* Ga₂InB₂P₅ (R3m, rhombohedral), Te_{P} (site 5 of 5), 1 in 15: DFT (PBEsol) substitution energy E_sub 1.82 eV
* Ni₇Pt₃Fe₄ (P4/mmm, tetragonal), Mn_{Ni} (site 1 of 4), 7.14% Mn: r2SCAN meta-GGA density of states N(E) averaged over approximately E_F ± 0.4 eV 0.808 states/eV per atom, spin polarization near the Fermi level -54.46 %, total spin magnetic moment of the cell 38.74 μ_B, maximum local spin moment 3.776 μ_B
* Mg4ScRh5 (P4/mmm): DFT (PBEsol) (remark: doubtful) density of states N(E) averaged over approximately E_F ± 0.2 eV 0.575 states/eV per atom
* NbTi₈ (001) (I4/mmm, tetragonal), 6.0 Å film: HSE06 hybrid DFT (remark: doubtful: it includes the strain energy of another functional's geometry) specific surface energy 1.78 J/m2
* Mo₇Nb₉ (Pm-3m, cubic), Hf_{Nb} (next to 7 Mo and 1 Nb), 1 in 18: r2SCAN meta-GGA cell length a 6.465 angstrom, mean dopant-site bond length (CN = 8) 2.835 angstrom, relative change in volume per atom 0.464 %
* In₅AgMg₄ (P4/mmm, tetragonal), V_{In}× (site 3 of 3), 40-atom cell: WC density of states N(E) averaged over approximately E_F ± 0.4 eV 0.396 states/eV per atom
* Cu₈Ir (I4/mmm, tetragonal): PET-OMAD-S (machine-learned potential) incompressibility 169 GPa
* ordered Cs₀.₇₅Rb₀.₂₅CO (Amm2, orthorhombic): DFT (PBEsol) (remark: doubtful: the cell and its end members may not have kept one structure) mixing enthalpy with respect to I4/mmm CsCO and I4/mmm RbCO 5.253 meV per atom